Calculated properties

Within DFT-HSE06, Ag on Zr's site in HfZrO4 [Cmmm] is found to have a zero-phonon line for electron capture in charge state -2 of 2.77 eV, a lattice reorganization energy λ (e⁻ capture, initial q = -2) of 0.94 eV, a mean phonon energy ħω for electron capture at q = -2 of 74 meV, a S (Huang–Rhys, lower bound) for e⁻ capture at q = -2 of 12.8, a classical electron capture barrier for charge state -2 of 0.88 eV and a vertical emission energy for radiative electron capture by the -2 state of 1.83 eV. Within PBEsol ΔSCF on r2SCAN+rVV10 geometries, an O atom (in C3H8AlO2; bonded to H and Al; accepting an H bond from O) of the adsorbed product of the step O-AlMe(OiPr)* + H2O → O-Al(OH)(OiPr)* + CH4 (earlier: AlMe2(OiPr) monomer binds at O-H and loses Me as CH4) on hydroxylated hexagonal La₂O₃(0001) (10.0 OH/nm²) (surface concentration Γ = 0.83 nm⁻²) (remark: its lab check passed, but had no case like this; one of several forms of this termination; the surface is metastable, as it has a lower form; the product may have lower forms; a little less sure, as it converged slowly) is found to have an O 1s binding energy (referenced to the vacuum level of the adsorbate-free surface, calibrated to one measured line) of 535.78 eV. The chromium interstitial (Crᵢ) in dysprosium oxide (Dy₂O₃) [Ia3̄, cubic] was studied in DFT-r2SCAN (remark: this charge state isn't settled), where its nearest-neighbour Cr–O distance, charge state 0 equals 1.95 Å. a single Au adatom at an A step (with a square microfacet) of Zn(0001) was studied in RPBE (remark: the same calculation in r2SCAN+rVV10 missed its lab check on barriers; probably depends on the cell's size), where its interlayer diffusion barrier by the exchange (push-out) mechanism, from the upper step edge equals 0.037 eV and its ΔE_ES for the exchange mechanism, E_TS(descent) − E_TS(terrace) equals -0.130 eV.